## UV2O6 in P-31m, neutral H interstitial, 27-atom cell
DFT-PBEsol results
maximum displacement of a host atom from its unrelaxed position: 0.197 Å

## CaTl$_{2}$HgF$_{6}$ in P1, neutral vacant fluorine site (site 5 of 6), 30-atom host supercell
DD-r2SCANH results
remark: doubtful
theoretical max. energy gap near E$_{F}$: 2.607 eV

## Heusler TiCu$_{2}$Al, silver dopant on a copper site, 1 of 16 replaced
HISS results
electronic density of states near the Fermi level (within about 0.4 eV): 0.300 states/eV per atom

## hexagonal ZnIn$_{2}$S$_{4}$ in P$\bar{3}$m1, lead dopant on an indium site (6-fold site), 1 of 12 replaced
r2SCAN+D3(BJ) results
unit-cell parameter a: 3.899 Å
c lattice constant: 24.75 Å
avg. dopant–NN distance (6 neighbors): 2.826 Å
ΔV/V (per-atom volumes): 0.844 %

## Nb$_{2}$Se$_{3}$ in P3m1, two-dimensional (2D) nanosheet, 3L
rVV10 results
electronic density of states near the Fermi level (within about 0.2 eV): 0.515 states/eV per atom

## imiterite Ag$_{2}$HgS$_{2}$, (0 1 0) surface, t$_{film}$ = 11.8 Å
DFT (r2SCAN) results
conduction band minimum below the vacuum level: 4.65 eV

## CrMn$_{3}$Ni$_{2}$ in Amm2
BEEF-vdW results
remark: doubtful: it includes the strain energy of another functional's geometry
alloy formation enthalpy from the Amm2 parent compounds CrNi$_{5}$ and CrMn$_{5}$: 8.548 meV atom⁻¹

## K2NiF4-type Ca$_{2}$SiO$_{4}$, (1 0 0) surface, t$_{film}$ = 3.6 Å
HSEsol results
theoretical smallest valence-to-conduction band gap at the same k-point: 4.921 eV

## SnGeSi6 in Amm2
HISS results
theoretical max. energy gap near E$_{F}$: 0.870 eV
theoretical occupied-unoccupied gap: 0.870 eV

## P2S3 in Pnma
rev-vdW-DF2 results
volume per atom: 20.0 A^3/atom

## CaRu$_{4}$Sn$_{6}$ in I$\bar{4}$2m, (0 0 1) surface, t$_{film}$ = 9.8 Å
DFT (r2SCAN) results
γ$_{surf}$: 1.47 J/m^2

## Fe2Ni3Cu in P4/mmm, (101) surface, 12.1 Å film
DFT-PBEsol results
theoretical energy band gap: 0.00 eV

## GdScO$_{3}$ in P2$_{1}$/m, (0 1 0) surface, t$_{film}$ = 7.7 Å
HSE12s results
conduction band minimum below the vacuum level: 1.15 eV

## TiGeO4 in Cmmm, neutral Ti-on-Ge antisite, 24-atom cell, from the pure elements
hybrid DFT (HSE06) results
remark: doubtful: it includes the strain energy of another functional's geometry
formation energy: -4.34 eV

## UO2 in Fm-3m, neutral O interstitial, 24-atom cell
SCAN+rVV10 results
remark: doubtful
electronic density of states near the Fermi level (within about 0.4 eV): 1.343 states/eV per atom
spin polarization near the Fermi level: 98.76 %

## θ-CuGa2 in P4/mmm, Ni substituting for Cu, 1 in 8
DFT (LDA) results
remark: doubtful: it includes the strain energy of another functional's geometry
substitution energy: -0.79 eV